Relaxed structures from a DFT study of Rh(Me-amd)(CO)2 adsorbed on Rh(111) precovered with 23.5 B per nm²

They can include metastable forms and reference structures, such as a clean host or a free molecule. Learned potentials proposed many of the starting structures, and made any amorphous part.

A slab (B37C6H9N2O2Rh101), relaxed in rev-vdW-DF2 with the first 50 atoms held:
157
Lattice="13.4753 0 0 -6.7377 11.67 0 0 0 25" pbc="T T F"
Rh 0 1.556 6
Rh 2.695 1.556 6
Rh 5.39 1.556 6
Rh 8.085 1.556 6
Rh 10.78 1.556 6
Rh -1.347 3.89 6
Rh 1.348 3.89 6
Rh 4.043 3.89 6
Rh 6.738 3.89 6
Rh 9.433 3.89 6
Rh -2.695 6.224 6
Rh 0 6.224 6
Rh 2.695 6.224 6
Rh 5.39 6.224 6
Rh 8.085 6.224 6
Rh -4.043 8.558 6
Rh -1.347 8.558 6
Rh 1.348 8.558 6
Rh 4.043 8.558 6
Rh 6.738 8.558 6
Rh -5.39 10.892 6
Rh -2.695 10.892 6
Rh 0 10.892 6
Rh 2.695 10.892 6
Rh 5.39 10.892 6
Rh 1.348 0.778 8.2
Rh 4.043 0.778 8.2
Rh 6.738 0.778 8.2
Rh 9.433 0.778 8.2
Rh 12.128 0.778 8.2
Rh 0 3.112 8.2
Rh 2.695 3.112 8.2
Rh 5.39 3.112 8.2
Rh 8.085 3.112 8.2
Rh 10.78 3.112 8.2
Rh -1.347 5.446 8.2
Rh 1.348 5.446 8.2
Rh 4.043 5.446 8.2
Rh 6.738 5.446 8.2
Rh 9.433 5.446 8.2
Rh -2.695 7.78 8.2
Rh 0 7.78 8.2
Rh 2.695 7.78 8.2
Rh 5.39 7.78 8.2
Rh 8.085 7.78 8.2
Rh -4.043 10.114 8.2
Rh -1.347 10.114 8.2
Rh 1.348 10.114 8.2
Rh 4.043 10.114 8.2
Rh 6.738 10.114 8.2
Rh 4.024 2.338 10.344
Rh 2.676 4.674 10.345
Rh 6.724 11.624 10.33
Rh 5.381 0.015 10.365
Rh 8.083 0.012 10.391
Rh 10.774 0.004 10.398
Rh -1.353 2.348 10.357
Rh 1.342 2.334 10.36
Rh 9.446 2.342 10.363
Rh 6.737 2.363 10.393
Rh -2.693 4.681 10.365
Rh 0 4.677 10.395
Rh 5.378 4.677 10.354
Rh 8.092 4.67 10.387
Rh -4.035 6.989 10.39
Rh -1.35 7.007 10.371
Rh 1.352 7.013 10.362
Rh 4.037 7.008 10.357
Rh 6.744 6.989 10.37
Rh -2.696 9.35 10.354
Rh 5.394 9.322 10.366
Rh 8.079 9.315 10.38
Rh 0.001 9.366 10.362
Rh 2.685 9.355 10.372
Rh -4.06 11.668 10.377
Rh -0.021 1.472 12.456
Rh 8.099 1.6 12.541
Rh 4.042 3.88 12.53
Rh 5.409 1.568 12.624
Rh 9.488 3.872 12.643
Rh 0.046 6.222 12.61
Rh 2.732 6.218 12.603
Rh 5.363 6.233 12.578
Rh -4.012 8.544 12.552
Rh 1.405 8.514 12.59
Rh 4.005 8.531 12.595
Rh -1.347 8.564 12.599
Rh -5.433 10.838 12.63
Rh 10.785 1.572 12.664
Rh 8.19 6.224 12.749
Rh 6.74 8.532 12.725
Rh 5.393 10.829 12.679
Rh -2.719 10.871 12.679
Rh -0.06 10.896 12.666
Rh 2.658 1.511 12.769
Rh -1.347 3.845 12.769
Rh 1.334 3.833 12.808
Rh 6.738 3.815 12.846
Rh -2.672 6.233 12.781
Rh 2.627 10.973 12.895
B -0.113 2.834 13.995
B 2.822 4.676 14.146
B 6.815 5.426 14.119
B 0.118 9.08 14.134
B 8.33 4.377 14.229
B 10.713 4.57 14.23
B -1.236 5.454 14.155
B 1.453 5.673 14.223
B 5.15 0.184 14.257
B 1.616 0.353 14.345
B 11.883 0.618 14.292
B 4.142 1.878 14.318
B 8.27 8.041 14.306
B 4.891 9.359 14.333
B 3.429 0.321 14.436
B 8.172 0.656 14.376
B 10.116 0.738 14.439
B 5.213 4.695 14.356
B 6.99 7.076 14.418
B 5.362 7.835 14.433
B -2.535 8.092 14.371
B 3.115 9.484 14.365
B -4.205 10.519 14.415
B 4.189 10.857 14.434
B 5.687 2.826 14.515
B 1.06 10.512 14.488
B -0.062 1.133 14.624
B 2.54 2.987 14.588
B -0.936 7.678 14.559
B 1.24 2.067 14.795
B 4.07 3.563 14.769
B 5.579 6.269 14.849
B -3.908 8.916 14.769
B 0.009 6.189 14.899
B 1.68 8.931 14.916
B 0.684 7.68 15.009
B -0.081 11.668 15.063
C 7.224 1.292 15.606
O 6.45 2.414 15.636
N 8.719 4.169 15.636
C 10.208 4.403 15.815
Rh 9.187 1.889 15.961
H -3.419 6.524 16.255
N 10.643 3.155 16.382
H -0.785 3.637 16.547
H 6.874 4.271 16.667
C -2.962 5.62 16.683
H -1.879 5.787 16.719
C 7.897 4.634 16.779
H 7.888 5.734 16.828
C 9.502 0.509 17.118
C -1.577 3.087 17.088
H 12.212 2.041 17.196
H 8.304 4.229 17.715
H 10.149 5.486 17.712
O 2.968 11.306 17.841
H -1.658 3.538 18.096

A slab (B37Rh100), relaxed in rev-vdW-DF2 with the first 50 atoms held:
137
Lattice="13.4753 0 0 -6.7377 11.67 0 0 0 25" pbc="T T F"
Rh 0 1.556 6
Rh 2.695 1.556 6
Rh 5.39 1.556 6
Rh 8.085 1.556 6
Rh 10.78 1.556 6
Rh -1.347 3.89 6
Rh 1.348 3.89 6
Rh 4.043 3.89 6
Rh 6.738 3.89 6
Rh 9.433 3.89 6
Rh -2.695 6.224 6
Rh 0 6.224 6
Rh 2.695 6.224 6
Rh 5.39 6.224 6
Rh 8.085 6.224 6
Rh -4.043 8.558 6
Rh -1.347 8.558 6
Rh 1.348 8.558 6
Rh 4.043 8.558 6
Rh 6.738 8.558 6
Rh -5.39 10.892 6
Rh -2.695 10.892 6
Rh 0 10.892 6
Rh 2.695 10.892 6
Rh 5.39 10.892 6
Rh 1.348 0.778 8.2
Rh 4.043 0.778 8.2
Rh 6.738 0.778 8.2
Rh 9.433 0.778 8.2
Rh 12.128 0.778 8.2
Rh 0 3.112 8.2
Rh 2.695 3.112 8.2
Rh 5.39 3.112 8.2
Rh 8.085 3.112 8.2
Rh 10.78 3.112 8.2
Rh -1.347 5.446 8.2
Rh 1.348 5.446 8.2
Rh 4.043 5.446 8.2
Rh 6.738 5.446 8.2
Rh 9.433 5.446 8.2
Rh -2.695 7.78 8.2
Rh 0 7.78 8.2
Rh 2.695 7.78 8.2
Rh 5.39 7.78 8.2
Rh 8.085 7.78 8.2
Rh -4.043 10.114 8.2
Rh -1.347 10.114 8.2
Rh 1.348 10.114 8.2
Rh 4.043 10.114 8.2
Rh 6.738 10.114 8.2
Rh 4.025 2.336 10.344
Rh -2.698 4.675 10.343
Rh 2.674 4.675 10.347
Rh -4.043 7.007 10.35
Rh -0.007 9.329 10.346
Rh -2.675 9.356 10.349
Rh 6.726 11.643 10.341
Rh 2.687 0.003 10.4
Rh 1.345 2.339 10.369
Rh 6.742 2.337 10.376
Rh 9.415 2.316 10.374
Rh 12.119 2.339 10.356
Rh -0.004 4.665 10.401
Rh 5.381 4.668 10.367
Rh 8.076 4.658 10.392
Rh -1.349 7.011 10.356
Rh 1.345 7.002 10.363
Rh 4.053 6.995 10.374
Rh 6.736 6.995 10.373
Rh 2.689 9.338 10.372
Rh 5.397 9.331 10.361
Rh 8.08 9.336 10.373
Rh -1.352 11.668 10.369
Rh 1.341 11.663 10.404
Rh 4.039 11.668 10.395
Rh -0.019 1.517 12.487
Rh 4.02 3.918 12.54
Rh -4.008 8.577 12.483
Rh 5.4 1.552 12.565
Rh 9.435 3.821 12.551
Rh -2.694 6.249 12.609
Rh -0.015 6.216 12.59
Rh 2.724 6.242 12.611
Rh -1.373 8.535 12.633
Rh 1.377 8.511 12.593
Rh 4.007 8.53 12.575
Rh -5.41 10.887 12.645
Rh -0.036 10.853 12.64
Rh 8.065 1.565 12.691
Rh 10.764 1.566 12.652
Rh 5.37 6.244 12.701
Rh 8.168 6.26 12.656
Rh 6.77 8.557 12.728
Rh 5.425 10.864 12.672
Rh 2.666 1.557 12.782
Rh -1.416 3.875 12.774
Rh 6.806 3.963 12.785
Rh -2.696 10.902 12.835
Rh 2.694 10.924 12.828
Rh 1.297 3.873 12.854
B -0.192 2.917 14.015
B 5.427 3.1 14.015
B 10.512 4.776 14.119
B 2.733 4.785 14.181
B 1.395 5.844 14.233
B 8.379 8.213 14.218
B 0.163 9.199 14.188
B 1.563 0.509 14.338
B 11.859 0.661 14.336
B 8.84 4.812 14.313
B -1.401 5.418 14.255
B 4.998 9.299 14.262
B 5.194 0.534 14.424
B 6.855 0.453 14.351
B 4.106 2.085 14.387
B 7.24 7.109 14.44
B 5.536 7.778 14.401
B 3.228 9.465 14.373
B 1.165 10.581 14.4
B 4.286 10.814 14.438
B 3.48 0.474 14.479
B 10.139 0.672 14.484
B 5.492 4.752 14.451
B 7.307 5.335 14.538
B -4.272 10.745 14.509
B 8.517 0.554 14.552
B -2.36 8.491 14.606
B -0.1 1.257 14.674
B 2.581 3.072 14.671
B -0.878 7.889 14.725
B -3.816 9.168 14.708
B 1.203 2.234 14.777
B 4.081 3.797 14.794
B -0.142 6.294 14.837
B 0.791 7.658 14.841
B 5.924 6.259 14.919
B 1.759 8.969 14.884
